[PBE] Cr₅Te₈ (P-3m1): a-axis length = 7.872 Å, length of lattice vector c = 6.164 Å
[PBEsol] SiGeS2Se2, sheet: a-axis length = 3.404 Å, unit-cell parameter b = 5.957 Å, thickness between the outermost atoms = 2.842 Å
[PBEsol] alpha-quartz SiO2 (P3221): a-axis length = 4.949 Å, length of lattice vector c = 5.442 Å, theoretical density = 2.593 g/cm3, average nearest-neighbor distance ⟨dNN⟩ = 1.621 Å, shortest interatomic distance d_min = 1.621 Å; vs lab value: a = 4.9, c = 5.39 Å (quartz), density = 2.7 g/cm³ (quartz, specific gravity)
[PBEsol] cubic perovskite barium stannate: a-axis length = 4.123 Å, theoretical density = 7.202 g/cm3, average nearest-neighbor distance ⟨dNN⟩ = 2.232 Å, average distance from Ba to its 12 nearest neighbors = 2.916 Å; vs lab value: a = 4.116 Å (cubic), density = 7.24 g/cm³ (cubic, 298 K)
[PBE] Al₃N₂P (P3m1), Cd_{Al} defect (next to 1 N), 16.7% Cd doping: a-axis length = 3.263 Å, length of lattice vector c = 8.963 Å, atomic volume change ΔΩ/Ω0 = 2.275 %
[PBEsol] GeSi₂ (P1), Al_{Ge} defect (next to 1 Ge and 3 Si), 1 of 8 replaced: a-axis length = 3.905 Å, unit-cell parameter b = 6.715 Å, length of lattice vector c = 10.35 Å, mean dopant–neighbour distance over the 4 closest atoms = 2.428 Å, atomic volume change ΔΩ/Ω0 = 0.551 %
[r2SCAN] NiPt3Si4 (Pm): a-axis length = 5.463 Å, unit-cell parameter b = 3.548 Å, length of lattice vector c = 5.911 Å, β (conventional cell) = 90.19 deg
[r2SCAN] WMoTe₄, 2D sheet: a-axis length = 3.563 Å, unit-cell parameter b = 6.170 Å, thickness between the outermost atoms = 3.585 Å
[PBEsol] zinc thiogallate (ZnGa₂S₄), In_{Zn} defect in a sheet, 1 of 4 replaced: a-axis length = 3.707 Å, thickness between the outermost atoms = 8.971 Å, mean dopant–neighbour distance over the 6 closest atoms = 2.589 Å, relative variation of the area per atom = 2.836 %
[PBE] iridium oxide (IrO₂) (P4₂/mnm), F_{O} defect, 1 of 16 replaced: a-axis length = 4.561 Å, length of lattice vector c = 3.199 Å, mean dopant–neighbour distance over the 3 closest atoms = 2.104 Å, atomic volume change ΔΩ/Ω0 = 1.180 %
[r2SCAN] ScGa₂AlN₄ (P3m1): a-axis length = 3.237 Å, length of lattice vector c = 10.47 Å, theoretical density = 4.674 g/cm3, average nearest-neighbor distance ⟨dNN⟩ = 1.947 Å, average distance from Ga to its 4 nearest neighbors = 1.965 Å
[PBE] TiNbRu₂ (P4/mmm): a-axis length = 3.090 Å, length of lattice vector c = 6.381 Å